tetragonal WCaO4, bismuth atom occupying a calcium lattice site (Bi_Ca), 1 out of 8 by r2SCAN+rVV10 → substitutional energy 7.0 eV
Al2In4P3As3 (space group P3m1), silicon atom occupying an aluminum lattice site (Si_Al) (site 1 of 2), 1 out of 8 by HSE06 (remark: doubtful: it includes the strain energy of another functional's geometry) → substitutional energy 2.1 eV